r2SCAN gives LiPuO$_3$ in P6$_3$/mmc, hexagonal a formation energy from the elements of -2.7 eV/atom.
r2SCAN+D3 gives NaCu$_3$Te$_2$ in R-3m, rhombohedral a formation energy from the elements of -0.3 eV/atom.
PBE gives NdInTe$_2$ in Fd-3m, cubic (spin-unpolarized) a formation energy from the elements of -1.0 eV/atom.
PBE predicts that thiospinel CuFeCr$_4$S$_8$ has a formation energy from the elements of -0.7 eV/atom.
r2SCAN+U+rVV10 gives Cs$_2$MoCl$_6$ in I4/mmm, tetragonal a formation energy from the elements of -1.8 eV/atom. In experiments on Cs2MoCl6 (Fm-3m), the formation enthalpy is -1512 kJ/mol (single crystal, 298 K).
PBE predicts that L21 Co$_2$VSi has a formation energy from the elements of -0.4 eV/atom.
r2SCAN+rVV10 gives K2P4S11 in C2 a formation energy from the elements of -0.5 eV/atom.
HSEsol gives Cs$_2$PtBrCl$_4$ in P4/mmm, tetragonal a formation energy from the elements of -1.4 eV/atom.
r2SCAN+rVV10 gives KCuBr4 in P21/c a formation energy from the elements of -0.8 eV/atom.
r2SCAN+U gives Sr$_2$NiFeO$_6$ in Fm-3m, cubic a formation energy from the elements of -2.0 eV/atom.
r2SCAN predicts that TaVRu$_2$ in Fm-3m, cubic has a formation energy from the elements of -0.3 eV/atom.
r2SCAN+rVV10 predicts that TaOI$_2$ in C2/m, monoclinic has a formation energy from the elements of -1.4 eV/atom.
r2SCAN gives La2GdNi6 in I41/amd a formation energy from the elements of -0.3 eV/atom.
r2SCAN+U gives TiO$_2$ in Im-3m, cubic a formation energy from the elements of -3.1 eV/atom. As measured, TiO2 (rutile, P42/mnm) has a formation enthalpy of -944.6 kJ/mol (298.15 K).
r2SCAN gives Ti$_2$ReRh in Pm-3m, cubic a formation energy from the elements of -0.7 eV/atom.
r2SCAN+rVV10 predicts that Lu$_2$CI$_2$ in P3m1, trigonal has a formation energy from the elements of -1.1 eV/atom.
r2SCAN predicts that ArTl$_2$SiF$_6$ in I4/mmm, tetragonal has a formation energy from the elements of -2.6 eV/atom.
r2SCAN predicts that BaIn$_2$Te$_4$ in I-42d, tetragonal has a formation energy from the elements of -0.9 eV/atom.
r2SCAN gives NbNSe in Pmmn, orthorhombic a formation energy from the elements of -1.0 eV/atom.
r2SCAN predicts that ThCo2 in Cmmm has a formation energy from the elements of -0.1 eV/atom.
PBE gives Cs4SrV2O8 in C2 a formation energy from the elements of -2.4 eV/atom.
r2SCAN predicts that BeH(BH$_4$) in I2$_1$2$_1$2$_1$, orthorhombic has a formation energy from the elements of -0.1 eV/atom.
r2SCAN predicts that Li$_3$Pt$_2$ in R-3m, rhombohedral has a formation energy from the elements of -0.5 eV/atom.
PBE gives Gd$_2$ZnIn in Fm-3m, cubic a formation energy from the elements of -0.4 eV/atom.
r2SCAN gives MnMo$_2$N$_3$ in P6$_3$/mcm, hexagonal a formation energy from the elements of -0.5 eV/atom.
r2SCAN predicts that IrBeSi in Pnma, orthorhombic has a formation energy from the elements of -0.6 eV/atom.
r2SCAN predicts that CeZr$_2$O$_6$ in P4$_2$/nmc, tetragonal has a formation energy from the elements of -3.7 eV/atom.
r2SCAN+rVV10 gives As$_2$Se$_2$S in R-3m, rhombohedral a formation energy from the elements of -0.1 eV/atom.
r2SCAN gives NaInF$_4$ in P2/c, monoclinic a formation energy from the elements of -2.9 eV/atom.
r2SCAN predicts that La$_{12}$Pd$_2$Ag$_5$ in Immm, orthorhombic (spin-unpolarized) has a formation energy from the elements of -0.3 eV/atom.
r2SCAN predicts that NbTcB in P-62m has a formation energy from the elements of -0.6 eV/atom.
PBE gives CrMnGaC in R3m, rhombohedral a formation energy from the elements of -0.1 eV/atom.